optB88-vdW//rev-vdW-DF2 predicts that I loss from TiI4* to form TiI3* and I* on the Si-terminated (111) facet of C54-type TiSi2 already bearing 10.3 Cl adatoms per nm² (1.36 nm² surface supercell) (remark: the same calculation in rev-vdW-DF2 missed its lab check on clean surfaces' barriers; the layer has a lower arrangement that the search missed; the surface itself rearranges; counts from the reactant's rearranged layer; the top may be too high, as its layer is in a higher form than the reactant's; may include a further rebuilding of the surface; it binds differently on the clean surface; the clean surface's value is doubtful) has an energy of the transition state less that on the clean surface, both relative to the gas of 2.00 eV.
DD-r2SCAN predicts that Be on Si's site in diamond cubic Si (Fd-3m) (net spin 1 μB at charge -1 and 0 μB at charge -2) (remark: such values missed their lab check) has an effective phonon energy (charge -1, along the -1/-2 configuration coordinate) of 28 meV, a relaxation energy (charge -2, from the geometry of charge -1) of 0.14 eV, a Huang Rhys factor (charge -2, from the geometry of charge -1) of 3.9, an effective phonon energy (charge -2, along the -1/-2 configuration coordinate) of 36 meV and an emission width at 0 K (electron capture at charge -1) of 0.17 eV.
optB88-vdW//r2SCAN+rVV10 gives the reaction O-H* + Hf(NMe2)4 → O-Hf(NMe2)3* + HNMe2 (Hf(NMe2)4 = tetrakis(dimethylamido)hafnium) at a full inhibitor layer of trimethoxy(phenyl)silane (bound by SiPh(OMe)3 + H* → SiC8H11O2* + CH4O; 2.5 per nm²) on a-HfO2 (6.7 OH/nm²) (1.19 nm² surface unit cell) (remark: not checked against measurements; from a constrained structure, not a true saddle; one patch of a glass that a learned potential made) a transition-state energy (relative to the separated reactants) of 3.40 eV, an activation barrier (from the adsorbed state) of 4.50 eV and a shift of the transition-state energy by the inhibitor (inhibited less uninhibited surface, each at its best site) of 5.41 eV.
r2SCAN+rVV10 gives a Si atom (in C4H12NSi; bonded to 2 H and N, and to O of the surface) of the adsorbed product of the step O-H* + SiH2(NHtBu)2 → O-SiH2(NHtBu)* + tBuNH2 on SiO2(101) (α-cristobalite, single SiOH: 4.9 nm⁻²) (areal coverage of 0.61 per square nanometer) (remark: the product may have lower forms) a bond length Si-H of 1.48 Å, a bond length Si-N of 1.74 Å, a bond length Si-O (to the surface) of 1.62 Å and a height above the adsorbate-free surface's top heavy atom of 1.2 Å.
B3LYP-D4/C-PCM with no outer waters predicts that aqueous-phase [Fe(NH3)6]3+ (octahedral, S = 1/2) has a highest harmonic wavenumber of 3547 cm-1.
LAK on r2SCAN geometries gives SnO2:Ce (P42/mnm, 6.25% of the Sn sublattice, [Ce] = 1.7×10²¹ cm⁻³) (neutral dopants in a periodic supercell, undoped r2SCAN lattice parameters, without SOC) (remark: not checked against measurements) a computed mean energy of the impurity band in the gap (above the valence band edge) of 2.51 eV, a computed bottom of the impurity band in the gap (above the valence band edge) of 2.51 eV, a computed top of the impurity band in the gap (above the valence band edge) of 2.51 eV, a filling of the impurity band in the gap of 0.0 %, a share on Ce of the impurity band in the gap of 99 % and a share on Ce's neighbors of the impurity band in the gap of 0.0 %.
rev-vdW-DF2 predicts that an ordered monolayer of the carboxylic acid C5H10O2 (R-COOH → RCOO* + ½ H2, R = butyl) on Mo(110) (clean surface) (remark: not checked against measurements; a small difference, which magnifies errors; at one density or more, a carboxylate has bent over, and binds through its carbon too) has a reaction energy per added molecule (on going from 3.58 to 4.09 per nm², negative if favourable) of -2.1 eV and a reaction energy per added molecule (on going from 4.09 to 4.77 per nm², negative if favourable) of -2.4 eV.
PBEsol predicts that the C54 TiSi2(001) / 7 atomic planes of N-terminated rock-salt TaN(111) / C54 TiSi2(001) junction (listed from the bottom up, matched at 3:7:3 surface cells, strained by up to 0.4%, each crystal's close-packed rows turned from the last one's by 18° then 18°, with a the shortest axis and c the longest) (remark: the same calculation in r2SCAN missed its lab check; an idealized interface) has a work of adhesion (between the TaN and the upper TiSi2) of 1.90 J/m².
r2SCAN+rVV10 gives Mg_Zn–V_O complex at the 180° (21-30) domain wall in wurtzite ZnO (IDB* with kinks 2.5 u.c. apart, migration step = shift of the existing kinks, q = 0, r_1 = (0.333, 0.667, 0), r_2 = (0.333, 0.667, -0.5) (fractional, nonpolar parent cell), A_wall = 89 Å² per defect) (remark: not checked against measurements) a barrier for the wall to step through the defect (easier direction) of 0.135 eV, a barrier for the wall to step through the defect (harder direction) of 0.370 eV, a highest overall climb for the wall to pass the defect (easier direction) of 0.588 eV, a highest overall climb for the wall to pass the defect (harder direction) of 1.065 eV and a barrier for the same area of wall without the defect of 0.491 eV.
PBEsol gives ZrO2 (monoclinic, P21/c) (epitaxially strained to the (001) plane of the polar phase at +3% biaxial strain, in its own lowest-energy orientation) (remark: not checked against measurements) a computed band gap of 3.63 eV.
HSE06 gives Ta on Ga's site in wurtzite GaN (P63mc) (remark: a further charge may be stable) a highest stable charge of 2 e and a lowest stable charge of 0.00 e.
PBE0-D3(BJ) on r2SCAN+rVV10 geometries predicts that one Kr atom in p-OSG (SiCOH) with 2 CH3 per 3 Si (cell composition Si27C18O45H54) (lowest-energy solute site in one amorphous cell, centred 2.71 Å from the nearest atom of the solute-free host, minimum solute–host separation r(Kr–H) = 3.07 Å) (remark: not checked against measurements; the glass is a bond-switching model) has a solution energy (from the free gas, negative if bound) of -0.23 eV.